Computed values

## La$_2$PtPdP$_2$ (P$\bar{6}$m2)
SevenNet-l3i5 (machine-learned potential) results
shear modulus (VRH average): 36.31 GPa
isotropic Young's modulus in the Voigt–Reuss–Hill (VRH) scheme: 97.94 GPa
elastic modulus C$_{11}$: 178.6 GPa
elastic modulus C$_{12}$: 112.2 GPa
elastic modulus C$_{13}$: 71.04 GPa
elastic modulus C$_{33}$: 132.4 GPa

## Fe$_3$Ni$_4$Ga (P4/mmm)
SevenNet-0 (machine-learned potential) results
shear modulus (VRH average): 43.06 GPa
isotropic Young's modulus in the Voigt–Reuss–Hill (VRH) scheme: 118.5 GPa
elastic modulus C$_{11}$: 178.6 GPa
elastic modulus C$_{12}$: 143.1 GPa
elastic modulus C$_{13}$: 145.4 GPa
elastic modulus C$_{33}$: 205.3 GPa

## Ca$_2$MgB$_2$O$_6$ (C2/m)
PET-OMat-S (machine-learned potential) results
remark: doubtful: the cell is unstable against strain in DFT
shear modulus (VRH average): 38.05 GPa
isotropic Young's modulus in the Voigt–Reuss–Hill (VRH) scheme: 102.1 GPa
Poisson's ratio (Hill): 0.342
polycrystalline longitudinal sound velocity: 7.106 km/s
polycrystalline shear wave velocity: 3.484 km/s
Debye temperature from elastic constants: 528.8 K

## chalcopyrite AgGaS$_2$
DFT-PBEsol results
shear modulus (VRH average): 21.94 GPa
isotropic Young's modulus in the Voigt–Reuss–Hill (VRH) scheme: 59.79 GPa
elastic modulus C$_{11}$: 94.10 GPa
elastic modulus C$_{12}$: 65.01 GPa
elastic modulus C$_{13}$: 62.58 GPa
elastic modulus C$_{33}$: 85.51 GPa
observed: shear modulus = 19 GPa, Young's modulus = 52 GPa, C11 = 87.9 GPa (chalcopyrite, Brillouin scattering), C12 = 58.4 GPa (tetragonal, single crystal, 298 K), C13 = 59.2 GPa (tetragonal, single crystal, 298 K), C33 = 75.8 GPa (chalcopyrite, Brillouin scattering)

## Y2ScInN4 (Cmmm)
SevenNet-l3i5 (machine-learned potential) results
shear modulus (VRH average): 89.10 GPa
isotropic Young's modulus in the Voigt–Reuss–Hill (VRH) scheme: 226.2 GPa
Poisson's ratio (Hill): 0.270
polycrystalline longitudinal sound velocity: 6.884 km/s
polycrystalline shear wave velocity: 3.866 km/s
Debye temperature from elastic constants: 535.2 K

## In$_3$Al$_2$GaN$_6$ (C2/m)
PET-OMat-S (machine-learned potential) results
shear modulus (VRH average): 101.4 GPa
isotropic Young's modulus in the Voigt–Reuss–Hill (VRH) scheme: 257.9 GPa
Poisson's ratio (Hill): 0.272
polycrystalline longitudinal sound velocity: 6.811 km/s
polycrystalline shear wave velocity: 3.811 km/s
Debye temperature from elastic constants: 568.7 K

## GaAl3B2Sb6 (P3m1)
DFT-PBEsol results
shear modulus (VRH average): 33.69 GPa
isotropic Young's modulus in the Voigt–Reuss–Hill (VRH) scheme: 85.50 GPa
elastic modulus C$_{11}$: 105.5 GPa
elastic modulus C$_{12}$: 37.58 GPa
elastic modulus C$_{13}$: 33.30 GPa
elastic modulus C$_{33}$: 138.0 GPa

## NiPd$_3$In$_8$ (Pm$\bar{3}$m)
MACE-MPA-0 (machine-learned potential) results
shear modulus (VRH average): 26.68 GPa
isotropic Young's modulus in the Voigt–Reuss–Hill (VRH) scheme: 70.82 GPa
highest zone-center phonon frequency of the computed cell: 156.7 cm⁻¹
excess enthalpy over a mechanical mixture of Fm$\bar{3}$m PdIn$_2$ and Fm$\bar{3}$m NiIn$_2$: 1.052 meV per atom
Poisson's ratio (Hill): 0.327
polycrystalline longitudinal sound velocity: 3.574 km/s

## RhNi2Zn3 (P4/mmm)
MACE-MPA-0 (machine-learned potential) results
shear modulus (VRH average): 55.18 GPa
isotropic Young's modulus in the Voigt–Reuss–Hill (VRH) scheme: 147.0 GPa
elastic modulus C$_{11}$: 170.9 GPa
elastic modulus C$_{12}$: 134.5 GPa
elastic modulus C$_{13}$: 127.3 GPa
elastic modulus C$_{33}$: 190.4 GPa

## Nb$_2$RhNiCu$_2$Al$_2$ (P$\bar{4}$m2)
PET-OMat-S (machine-learned potential) results
shear modulus (VRH average): 41.55 GPa
isotropic Young's modulus in the Voigt–Reuss–Hill (VRH) scheme: 115.3 GPa
elastic modulus C$_{11}$: 245.3 GPa
elastic modulus C$_{12}$: 106.2 GPa
elastic modulus C$_{13}$: 160.3 GPa
elastic modulus C$_{33}$: 196.8 GPa

## MgLa$_2$GeO$_6$ (C2/m)
MACE-MPA-0 (machine-learned potential) results
shear modulus (VRH average): 66.15 GPa
isotropic Young's modulus in the Voigt–Reuss–Hill (VRH) scheme: 172.9 GPa
Poisson's ratio (Hill): 0.307
polycrystalline longitudinal sound velocity: 6.058 km/s
polycrystalline shear wave velocity: 3.195 km/s
Debye temperature from elastic constants: 463.7 K

## Ca$_3$Ag$_2$ (Immm)
PET-OMAD-S (machine-learned potential) results
shear modulus (VRH average): 12.63 GPa
isotropic Young's modulus in the Voigt–Reuss–Hill (VRH) scheme: 33.41 GPa
Poisson's ratio (Hill): 0.323
polycrystalline longitudinal sound velocity: 3.481 km/s
polycrystalline shear wave velocity: 1.780 km/s
Debye temperature from elastic constants: 195.5 K